[r2SCAN] Li3Te2 [P-3m1, trigonal]: density = 3.867 g/cm³, mean distance to the nearest neighbour = 2.802 Å, lattice constant a = 4.671 Å, lattice constant c = 6.273 Å, mean distance from the Li site to its first shell of neighbours = 3.024 Å
[N12] K2Be2PAs [P-6m2, hexagonal]: calculated band gap = 0.79 eV
[PBEsol] SrYAuS3 [Cmcm, orthorhombic]: hole mass (harmonic mean over directions) = 0.501 m_e, shear modulus (Hill average) = 17.82 GPa, Young's modulus (Hill average) = 48.70 GPa, Poisson's ratio (Hill average) = 0.366, longitudinal speed of sound in a polycrystal = 3.775 km/s
[HISS] Y2NiZn [Amm2, orthorhombic]: density of states within about 0.2 eV of the Fermi level = 0.672 states/eV per atom, mean Fermi velocity = 3.526 10⁵ m/s
[PET-OMat-S (machine-learned potential)] NbRu2 [I4/mmm, tetragonal]: elastic constant C44 = 58.53 GPa, Poisson's ratio (Hill average) = 0.365, longitudinal speed of sound in a polycrystal = 5.550 km/s, transverse speed of sound in a polycrystal = 2.562 km/s, elastic Debye temperature = 345.0 K
[PET-OMat-S (machine-learned potential)] CaCo2O6 [P-31m, trigonal]: volume = 11.5 Å³/atom
[LAK] Zn2Si2PSb3 [C2, monoclinic]: hole mass (harmonic mean over directions) = 0.187 m_e
[B3LYP] MoVTe4 [P-6m2, hexagonal], -4.5% uniaxial strain along [1-100], other dimensions held: largest spin moment on one atom = 1.288 μB
[HSE06] Hf3ZrC2N2 [P4/mmm, tetragonal]: volume = 12.1 Å³/atom
[r2SCAN+D3(BJ)] La2CCl2 [P-3m1]: formation energy = -1.70 eV/atom
[r2SCAN] BaCdBO3F [P-6] (remark: without LO-TO splitting): highest zone-center phonon frequency = 1239 cm-1
[HISS] BaMgAg [P4/nmm, tetragonal]: lowest optical phonon at the zone centre (negative if imaginary) = 52.71 cm⁻¹
[HSE06] BaMgH2O2At2 [Cm, monoclinic]: volume = 24.7 Å³/atom
[PBEsol+SOC] LaSi [Pnma, orthorhombic], on the lattice of ZrSi: density of states within about 0.2 eV of the Fermi level = 0.698 states/eV per atom
[PET-OMAD-S (machine-learned potential)] rutile SnO2 [P42/mnm], +1.5% shear strain between [001] and [110]: energy relative to the unstrained cell = 0.739 meV/atom, shear stress = 1.302 GPa
[PET-OMAD-S (machine-learned potential)] Lu2Ga2P2SbAs [P2, monoclinic], on the lattice of In2Ga2P2SbAs (remark: without LO-TO splitting): highest zone-center phonon frequency = 341 cm-1
[MACE-MPA-0 (machine-learned potential)] MnNi7 [Fm-3m, cubic], -1.5% biaxial strain in the (001) plane: energy relative to the unstrained cell = 4.418 meV/atom, mean in-plane stress, positive in tension = -4.406 GPa
[BEEF-vdW] H3SBr [R3m, rhombohedral], +1.5% uniaxial strain along [1-100] (remark: doubtful: it relaxed to a cell whose proportions differ from the given one's by over 8%; without LO-TO splitting): highest zone-center phonon frequency = 2188 cm-1
[PET-MAD-S 1.6 (machine-learned potential)] BaZrN2 [P4/nmm, tetragonal] (remark: without LO-TO splitting): highest zone-center phonon frequency = 688 cm-1
[r2SCAN] CuAl3As2Se2 [P-4m2, tetragonal]: elastic Debye temperature = 351.9 K
[PET-MAD-S 1.6 (machine-learned potential)] Sr2Mg2Zn3AgSi4 [Cm, monoclinic]: transverse speed of sound in a polycrystal = 2.844 km/s, elastic Debye temperature = 344.4 K
[MACE-MPA-0 (machine-learned potential)] PtNiCuAl3 [P4mm, tetragonal]: volume = 13.2 Å³/atom
[PBE0] HfZrO4 [Cmmm, orthorhombic], +0.5% biaxial strain in the (100) plane: calculated smallest direct gap = 6.012 eV
[rigid-ion Morse (force field)] SrMg2Zr2O7 [Imm2, orthorhombic] (remark: doubtful; without LO-TO splitting): highest zone-center phonon frequency = 919 cm-1
[MS-PBEl] CaPb2TeO6 [C2/m, monoclinic]: mean electron effective mass = 0.42 m_e
[r2SCAN] TaFeNiAl [F-43m]: formation energy = -0.37 eV/atom
[SevenNet-0 (machine-learned potential)] Mo5CuAl2 [P-4m2, tetragonal]: bulk modulus = 200 GPa
[r2SCAN] MnNi5 [Cmmm] (remark: without LO-TO splitting): highest zone-center phonon frequency = 289 cm-1
[HSE06] Hf4N [Pm-3m, cubic], -0.75% uniaxial strain along [001]: calculated band gap = 0.00 eV
[WC] TiNbPt6 [P4/mmm, tetragonal]: volume = 15.2 Å³/atom
[GFN1-xTB (tight binding)] Ge3Si5 [R3m, rhombohedral], -1.6% uniaxial strain along [0001]: energy relative to the unstrained cell = 2.395 meV/atom, uniaxial stress, positive in tension = -2.088 GPa
[PBEsol] Rb4MgP2 [R-3m, rhombohedral]: formation energy = -0.30 eV/atom